Simulation summary

KScAu2Al2 [No. 8] by GGA-PBE → average of the 16 shortest interatomic distances from the Sc site 3.416 Å